Computed values

CsCa<sub>4</sub>As<sub>3</sub> (cesium calcium arsenide) (P4/mmm, No. 123) by r2SCAN => formation energy -1.1 eV per atom
TaWCN (Pmn2<sub>1</sub>, No. 31) by revTPSS (remark: doubtful: it includes the strain energy of another functional's geometry) => formation energy -0.5 eV per atom
BaAg<sub>2</sub>Si<sub>2</sub> (barium silver silicide) (I4/mmm, No. 139) by WC => formation energy -0.4 eV per atom
Zr4Te3Se (I4mm) by PBEsol => formation energy -1.0 eV per atom
SrBeSbH (P3m1, No. 156) by r2SCAN => formation energy -0.7 eV per atom
HfZrTaNb5S12 (P1) by HSE06 => formation energy -1.3 eV per atom
GaNbO4 (I-4m2) by optB86b-vdW => formation energy -2.4 eV per atom
Ti<sub>3</sub>Mo<sub>2</sub>Si<sub>3</sub>C<sub>8</sub> (P3m1, No. 156) by PET-OMAD-S (machine-learned potential) => formation energy 0.1 eV per atom